Calculated properties

A gain peak (mostly the antisymmetric C-H stretch of CH3 bonded to N) in the infrared difference spectrum (after less before, reacting groups only, field normal to the surface, 20 cm-1 line width) of the step La-O-H* + Hf(NMe2)4 → La-O-Hf(NMe2)3* + HNMe2 (earlier: LaCp3 binds at O-H and loses Cp as CpH, then H2O replaces the grafted group's Cp with OH, releasing CpH (twice)) on SiO2(101) (α-cristobalite, 4.9 single silanols/nm²) (1.6 nm² cell) was studied in r2SCAN+rVV10 (remark: such values missed their lab check in r2SCAN+rVV10; other bonds also changed, which the equation doesn't show; the product may have lower forms), where its ω_harm equals 3027 cm^-1.